magnesium indium telluride (space group Ama2, no. 40) by DFT (LDA) (remark: doubtful: it includes the strain energy of another functional's geometry) → ΔEf -0.4 eV/atom
IrPt3W4 (space group Fmm2, no. 42), uniaxially strained by +1.6% along [010] by DFT (r2SCAN) → d_max from W to its first coordination shell 2.826 Å, average lateral strain -0.363 %
Co3Cu4Fe3 (space group P3m1, no. 156) by MACE-MPA-0 (machine-learned potential) → elastic constant C44 37.38 GPa, ν_VRH 0.343, longitudinal wave speed cL in a polycrystal 4.737 km s⁻¹, speed of sound (shear waves, polycrystal) 2.317 km s⁻¹, ΘD (elastic) 341.3 K
mercury(II) metavanadate (space group Amm2, no. 38) by DFT (PBEsol) (remark: doubtful) → hole effective mass (harmonic mean over directions) 2.776 m_e